{"compound": "parallel bilayer of InSe with its upper layer shifted 5/12 of the cell's long diagonal from AbbA AbbA stacking", "system": "at -1% biaxial strain, sites lettered from the bottom, anions in capitals, AbbA BccB is at 1/3", "method": "r2SCAN+rVV10", "remark": "not checked against measurements", "stacking energy relative to AbbA BccB [meV per unit cell]": 9.95, "distance from the top atomic plane of the lower layer to the bottom atomic plane of the upper layer [Å]": 3.218, "out-of-plane potential difference (top minus bottom, in vacuum) [mV]": -2.3}
{"compound": "bilayer of GaSe-type In2SSe (Se-In-In-S from the bottom) on InSe midway between AbbA BccB and AbbA CaaC stacking", "system": "sites labeled bottom to top, uppercase for anions and lowercase for cations, strained to the same lattice parameter", "method": "rev-vdW-DF2", "remark": "not checked against measurements; sensitive to the choice of valence shells", "stacking energy relative to AbbA BccB [meV per unit cell]": 18.43, "distance from the top atomic plane of the lower layer to the bottom atomic plane of the upper layer [Å]": 3.162}